{"compound": "PmAg4Cd", "space_group": "F-43m", "system": "(211) surface", "method": "r2SCAN", "specific surface energy [J/m2]": 1.07}
{"compound": "monoclinic ordered CdSiSb1.5P0.5", "space_group": "#5", "system": "(11-1) facet", "method": "r2SCAN", "specific surface energy [J/m2]": 0.53}
{"compound": "orthorhombic Sc2LiO3", "space_group": "#65", "system": "(110) facet", "method": "r2SCAN+rVV10", "specific surface energy [J/m2]": 1.55}
{"compound": "triclinic Ni4Mn2Zr3", "space_group": "#2", "system": "(100) facet", "method": "r2SCAN", "specific surface energy [J/m2]": 2.08}
{"compound": "tetragonal CoFe8", "space_group": "#139", "system": "(310) facet", "method": "r2SCAN", "specific surface energy [J/m2]": 2.61}
{"compound": "orthorhombic YGe2", "space_group": "#63", "system": "(061) facet", "method": "r2SCAN", "remark": "perhaps lowered by a distortion", "specific surface energy [J/m2]": 0.92}
{"compound": "orthorhombic SnTi3C", "space_group": "#63", "system": "(010) facet", "method": "r2SCAN", "specific surface energy [J/m2]": 1.73}
{"compound": "orthorhombic Al9Ni2Mg3", "space_group": "#71", "system": "(001) facet, nonmagnetic calculation", "method": "r2SCAN+rVV10", "specific surface energy [J/m2]": 1.08}
{"compound": "hexagonal Dy5Ge3C", "space_group": "#193", "system": "(11-22) facet", "method": "r2SCAN", "specific surface energy [J/m2]": 1.18}
{"compound": "tetragonal Al7MgLa2", "space_group": "#115", "system": "(112) facet", "method": "r2SCAN+rVV10", "specific surface energy [J/m2]": 0.95}
{"compound": "cubic ordered Cd0.75Zn0.25Se", "space_group": "#215", "system": "(100) facet", "method": "r2SCAN", "specific surface energy [J/m2]": 0.50}
{"compound": "rhombohedral Al9Co8Ti13", "space_group": "#160", "system": "(10-11) facet", "method": "r2SCAN", "specific surface energy [J/m2]": 2.21}
{"compound": "orthorhombic Nb2BaO6", "space_group": "#20", "system": "(010) facet", "method": "r2SCAN", "specific surface energy [J/m2]": 1.00}
{"compound": "rhombohedral RhAl7Cu8O16", "space_group": "#166", "system": "(11-20) facet", "method": "r2SCAN", "specific surface energy [J/m2]": 1.43}
{"compound": "monoclinic NbTe2", "space_group": "#12", "system": "(20-1) facet", "method": "r2SCAN+rVV10", "specific surface energy [J/m2]": 0.24}
{"compound": "monoclinic In2Li2SiS6", "space_group": "#9", "system": "(010) facet", "method": "r2SCAN", "specific surface energy [J/m2]": 0.41}